Cu₂Ti₃O (space group P4₁32, #213) by PBEsol -> density of electronic states g(E) within roughly 0.4 eV on either side of the Fermi level 0.921 states/eV per atom, GH 90.99 GPa, Hill-averaged Young's modulus 233.1 GPa, elastic stiffness constant C11 274.6 GPa, elastic stiffness constant C12 128.7 GPa, elastic stiffness constant C44 105.5 GPa
Ga₈Sr₃ (space group C2/m, #12), Cd_{Ga} defect (site 2 of 4), 1/24 substitution by PBEsol -> density of electronic states g(E) within roughly 0.4 eV on either side of the Fermi level 0.406 states/eV per atom
Ga₃AuPd₄Sr₂ (space group P4̄m2, #115) by HSE06 -> density of electronic states g(E) within roughly 0.4 eV on either side of the Fermi level 0.385 states/eV per atom
Rh₆ZrGe₄ (space group P6̄m2, #187) by BLYP -> density of electronic states g(E) within roughly 0.4 eV on either side of the Fermi level 0.487 states/eV per atom